Within DFT-PBE, Rb2YIO6 (Fm-3m) is found to have a formation energy per atom of -1.6 eV atom⁻¹.
UIr2BeSi (P4/nmm, no. 129) was studied in DFT (r2SCAN), where its total magnetic moment per atom equals 0.0 Bohr magnetons per atom.
NbS4 (Ibam, no. 72) was studied in HSEsol, where its average volume per atom equals 24 Å3/atom.
FeCoAl2 (I4/mmm, no. 139) was studied in DFT (r2SCAN), where its crystal density equals 5.88 g cm⁻³, its energy relative to the most stable decomposition products equals 21 meV per atom, its cohesive energy Ec equals 4.51 eV atom⁻¹ and its Fermi-level density of states equals 0.22 per eV per atom.
Within DFT (r2SCAN), ScFe6Co6 (Immm, no. 71) is found to have a crystal density of 7.63 g cm⁻³, an energy relative to the most stable decomposition products of 125 meV per atom, a cohesive energy Ec of 4.75 eV atom⁻¹ and a Fermi-level density of states of 0.68 per eV per atom.
Eu2NiCuAs2 (Pc, no. 7) was studied in DFT (r2SCAN), where its shear modulus equals 44 GPa and its elastic modulus equals 110 GPa.
iron(II,III) oxide (I41/amd, no. 141) was studied in r2SCAN+U, where its energy gain of the FM state over the most stable alternative spin configuration equals -104.3 meV per magnetic atom.
Cd2ZnI6 (Pm) (no spin) was studied in r2SCAN+rVV10, where its formation energy per atom equals -0.6 eV atom⁻¹.
Within DFT-PBE, Fe3O4Br (Cc) is found to have a largest atom-resolved magnetic moment of 3.03 μB and a magnetization of 0.00 T.
Within r2SCAN+U+rVV10, Mn3Al2Si3O12 (Ia-3d, no. 230) is found to have a calculated electronic band gap of 4.4 eV.
BaLu2S4 (Amm2, no. 38) was studied in r2SCAN+rVV10, where its weight loss as sulfur in the first decomposition step equals 5.2 %.
Li2NdTe2 (P-3m1, no. 164) was studied in r2SCAN+rVV10, where its formation energy per atom equals -1.4 eV atom⁻¹.
Cs2TlAsCl6 (Fm-3m, no. 225) was studied in hybrid DFT (HSE06), where its calculated Eg (direct) equals 1.82 eV.
Within r2SCAN+rVV10, SbClF2 (Ama2, no. 40) is found to have a formation energy per atom of -2.0 eV atom⁻¹.
Li4Cr3O8 (F222) was studied in DFT (r2SCAN), where its average volume per atom equals 9 Å3/atom.
Within DFT (r2SCAN), ordered Na0.5Li0.5BiO3 (R3, no. 146) is found to have a crystal density of 7.24 g cm⁻³, an energy relative to the most stable decomposition products of 44 meV per atom and a cohesive energy Ec of 3.69 eV atom⁻¹.